Computed values

Within HSE06-D3(BJ)//r2SCAN+rVV10, the etch step (*O)2(*S)SiF + CH3F(g) → (*O)2SiF2 + *S(CH3) (CH3F breaking the Si-S back bond; S in place of one of the site's O neighbours) on α-cristobalite SiO2(101) surface with 4.9 single silanols/nm² (simulation cell of 1.63 nm²) (remark: r2SCAN+rVV10 missed its lab check on barriers) is found to have an activation energy Ea with respect to the adsorbed reactant state of 1.98 eV and a transition-state energy relative to the separated reactants of 1.61 eV.